When the point defect V<sub>Ag</sub> in Ag<sub>2</sub>CaSiSe<sub>4</sub> (I222) is calculated with DD-RSH-CAM, the transition level above valence band (0/-1) is 0.02 eV and the transition level below conduction band (0/-1) is 1.21 eV.
We ran DD-RSH-CAM on the point defect Ni<sub>Ge</sub> in K<sub>2</sub>GeAs<sub>2</sub> (Ibam) and found that its transition level above valence band (-1/-2) is 0.82 eV and its transition level below conduction band (-1/-2) is 1.14 eV.
When a (100)-oriented surface of IrMo<sub>2</sub>B<sub>2</sub> (Pnnm) (top layer Mo, then IrB<sub>2</sub>) is calculated with r²SCAN, the tensile surface stress averaged over directions is 3.7 N/m.
When the neutral point defect V<sub>Ac</sub> in RhAl<sub>2</sub>Ac<sub>3</sub>O<sub>9</sub> (P-3m1) (site 2d at 1/3 2/3 0.84, Ac-rich) is calculated with r²SCAN, the unrelaxed formation energy is 11.64 eV.
We ran r²SCAN on a (10-11)-oriented surface of AlFe<sub>3</sub>C (R-3m) (top layer Fe<sub>2</sub>C, then FeAl) and found that its work function is 4.92 eV.
When the point defect Li<sub>i</sub> in baddeleyite-type titanium(IV) oxide (P2<sub>1</sub>/c) is calculated with HSE (remark: further charges may be stable), the transition level above valence band (+1/0) is 3.37 eV and the transition level below conduction band (+1/0) is 0.47 eV.
When a vacancy of Ge next to interstitial H in rutile GeO2 (P42/mnm) is calculated with HSE (remark: v_Ge–H_i can rearrange into a lower defect; v_Ge can rearrange into a lower defect), the binding energy (positive if they attract) (v_Ge(-3) + H_i(+1) → v_Ge–H_i(-2)) is 3.14 eV.
When the point defect N<sub>S</sub> in 1T-platinum disulphide (in the growth that favours it most) is calculated with r2SCAN+rVV10 with HSE06 band edges, the formation energy with Fermi level at valence band top (charge +1) is 4.44 eV, the formation energy with Fermi level at valence band top (charge 0) is 3.75 eV and the formation energy with Fermi level at valence band top (charge -1) is 4.56 eV.